## Br7 Pu2 Rb1 (space group Cmmm, No. 65)
r2SCAN+rVV10 results
CBM effective mass: 6.10 m0

## C8H16N4O5 (space group P21, No. 4)
r2SCAN+rVV10 results
CBM effective mass: 14.00 m0

## Rb3Pm2DyO6 (space group C2/m)
r²SCAN results
CBM effective mass: 0.61 m0

## V3BO6 (space group Pnma)
r2SCAN+U results
CBM effective mass: 5.50 m0